DFT results

DFT-r2SCAN gives the (001) surface of CoCr2Te4 (C2/m) (11.6 Å film) a WF of 4.93 eV.
SOGGA predicts that Sc6GeTe5 (C2/m) has a N(E) within ~0.4 eV of EF of 0.568 states/eV per atom.
BEEF-vdW predicts that a neutral Hf-on-Ga antisite (next to 4 Ga, 2 Hf and 6 Ti) in HfTi5Ga6 (Immm) (36-atom cell) has a N(E) within ~0.4 eV of EF of 0.795 states/eV per atom.
DFT-r2SCAN gives a (101)-oriented surface of Nb-Co compound Nb2Co (I4/mcm) (3.8 Å film) an average distance from each atom to its closest neighbor of 2.339 angstrom, a vertical distance between the film's topmost and bottommost nuclei of 2.061 angstrom and a min. internuclear distance of 2.304 angstrom.
HSE12s gives Cu4Ge2SeSTe4 (Cm) a N(E) within ~0.4 eV of EF of 0.187 states/eV per atom.
DFT-r2SCAN gives V2Ni3 (Cmcm) (remark: doubtful: it includes the strain energy of another functional's geometry) a ΔEf of -0.18 eV per atom.
EV93 predicts that Cs2NiBrCl5 (I4mm) has a strong-absorption onset (α = 10 μm⁻¹) of 1.325 eV, a reflectance (589 nm) of 5.344 %, an index of refraction at 589 nm of 1.317, a k at 589 nm of 0.444, an index of refraction at 193 nm of 1.754 and a k at 193 nm of 0.001.
DFT-PBEsol gives the silver tin selenide AgSn4Se5 (I4/m) a cell volume per atom of 24.7 A^3/atom.